Simulation summary

Formula & Functional & Remark & Result \\
\hline
film of GdSb (100) on GeS (100) & r²SCAN+rVV10 & - & minimum interfacial distance 2.82 angstrom; dipole-induced potential shift at the interface -0.24 eV \\
largely disordered Rh3Zr on amorphous ZrO2 with 7 O/nm² between them & r2SCAN & a learned potential made the glass; this method failed its lab check & effective metal work function 4.719 eV \\